Computed values

[rev-vdW-DF2] P substituting for Si at the coincidence interface of C54 TiSi₂(001) with two sheets of graphene, 1 solute per 0.59 nm², 1:4 surface-cell match, 0.1° rotation, graphene strained -2.8% and -3.4%, a < b < c setting (remark: not checked against measurements; an idealized interface, with no sites tried inside the graphene): solute binding energy at the most stable site relative to a substitutional site in bulk TiSi₂, negative if bound = -0.56 eV
[DFT-r2SCAN] Mn replacing Ti at the Si-terminated 3C-SiC(111)/C54 TiSi₂(001) coincidence interface, substituting on the most open Ti site, one solute atom per 0.59 nm², matched at 3:7 surface cells, rotated by 10.7°, SiC strained by 1.6% and 1%, with a the shortest axis and c the longest (remark: not checked against measurements; an idealized interface, with no sites tried inside the SiC): energy of the segregated solute minus that of the solute on a substitutional site in bulk TiSi₂ = 0.40 eV
[DFT-r2SCAN] Sn substituting for Ti at the (113) twin boundary in C54 TiSi2, substituting on the most compressed Ti site, one solute atom per 0.72 nm², with a the shortest axis and c the longest (remark: not checked against measurements): energy of the segregated solute minus that of the solute on a substitutional site in bulk TiSi₂ = -0.39 eV
[DFT-r2SCAN] W-for-Si substitution at the coherent TiSi₂(C54)(001)/O-terminated SiO₂(α-quartz)(0001) interface, substituting for Si 3.5 Å from the interface plane, 1 solute per 0.59 nm², 1:1 surface-cell match, 0.1° rotation, SiO₂ strained -2.9% and -3.4%, a < b < c setting (remark: not checked against measurements; an idealized interface, with no sites tried inside the SiO2; may not be fully relaxed): energy of the segregated solute minus that of the solute on a substitutional site in bulk TiSi₂ = -0.44 eV
[RPBE] B substituting for Si at the coincidence interface of C54 TiSi₂(001) with N-terminated TiN(111), interfacial area of 1.38 nm² per solute, 7:19 surface-cell matching, rotated 4.2°, strains of -3.1% and -3.6% applied to TiN, a the shortest and c the longest lattice axis (remark: not checked against measurements; an idealized interface, with no sites tried inside the TiN; the solute relaxes over 1 Å off that site): solute binding energy at the most stable site relative to a substitutional site in bulk TiSi₂, negative if bound = -1.64 eV
[DFT-r2SCAN] B replacing Si at the bcc Ta(110)/C54 TiSi₂(001) coincidence interface, substituting on the most compressed Si site, one solute atom per 1.18 nm², matched at 6:15 surface cells, rotated by 10.7°, Ta strained by 1.6% and 0.2%, with a the shortest axis and c the longest (remark: not checked against measurements; an idealized interface, with no sites tried inside the Ta; may depend strongly on the coverage): energy of the segregated solute minus that of the solute on a substitutional site in bulk TiSi₂ = -1.73 eV